TiTaO4 (space group I41md) / r2SCAN+U / rms displacement along one axis at 0 K (Ti): 0.039 Å / rms displacement along one axis at 0 K (Ta): 0.028 Å / rms displacement along one axis at 0 K (O): 0.054 Å